First-principles data

Task: estimate the PBEsol+D3(BJ) result for a neutral Li vacancy defect in As2Cs3Li3 (R-3m, No. 166) (32-atom simulation cell, with respect to the elemental phases) (remark: doubtful: it includes the strain energy of another functional's geometry).
Answer: E_f 1.89 eV

Task: estimate the r2SCAN+rVV10 result for a neutral Li vacancy defect (12-fold site) in AuLi7N2 (Cmmm, No. 65) (40-atom simulation cell, with respect to the elemental phases).
Answer: E_f 2.84 eV

Task: estimate the SevenNet-0 (machine-learned potential) result for a neutral Zr vacancy in ZrTa2AlC2 (P63/mmc) (48-atom cell, from the pure elements).
Answer: E_f 5.02 eV

Q: What does DFT (PBEsol) give for a neutral Te vacancy defect (3-fold site) in Ag2SeTe2 (P-1, No. 2) (30-atom simulation cell, with respect to the elemental phases)?
A: The E_f is 0.71 eV.